r2SCAN+rVV10 run on hydroxylated (101) face of α-cristobalite SiO2 with 4.9 OH nm⁻² present as single silanols, band of the O-H stretch of OH bonded to Hf (the lower in wavenumber of 2 such; one mode per cell) at the reacting site after the step Hf-O-H* + Ti(OMe)4 → Hf-O-Ti(OMe)3* + MeOH (earlier: HfCl4 binds at O-H and loses Cl as HCl, then H2O replaces the grafted group's Cl with OH, releasing HCl (three times)), computational cell 1.6 nm² in area (remark: not checked against measurements; the product may have lower forms) finished: infrared intensity (per cell, field normal to the surface) = 3.6 km/mol